When the trigonal CsKNa$_{2}$Te$_{2}$ (10$\bar{1}$0) surface in P$\bar{3}$m1 (18.5 Å slab) is calculated with SCAN (remark: doubtful: it includes the strain energy of another functional's geometry), the surface energy is 0.52 J/m^2.
We ran r2SCAN on the monoclinic Ag$_{3}$Zn$_{3}$Al$_{2}$ (010) surface in C2/m (9.1 Å slab) and found that its surface energy is 0.79 J/m^2.
We ran GAM on the hexagonal AuAg$_{5}$ (10$\bar{1}$0) surface in P$\bar{6}$2m (8.6 Å slab) (remark: doubtful: it includes the strain energy of another functional's geometry) and found that its surface energy is 0.72 J/m^2.
When the monoclinic GaAlPSb (010) surface in Cm (8.2 Å slab) is calculated with MACE-MPA-0 (machine-learned potential), the surface energy is 0.45 J/m^2.
When the tetragonal SrCaGe (100) surface in P4/nmm (17.1 Å slab) is calculated with PBEsol+D3(BJ) (remark: doubtful: it includes the strain energy of another functional's geometry), the surface energy is 0.89 J/m^2.
We ran r2SCAN+SOC on the tetragonal Pb$_{5}$Se$_{4}$Te (110) surface in I4/mmm (12.4 Å slab) (remark: doubtful: it includes the strain energy of another functional's geometry) and found that its surface energy is 0.12 J/m^2.
When the orthorhombic ZrRhGe (010) surface in Pnma (8.0 Å slab) is calculated with vdW-DF2 (remark: doubtful: it includes the strain energy of another functional's geometry), the surface energy is 1.51 J/m^2.
When the tetragonal Ta$_{3}$Mo$_{5}$ (100) surface in I4/mmm (4.5 Å slab) is calculated with SevenNet-0 (machine-learned potential), the surface energy is 2.35 J/m^2.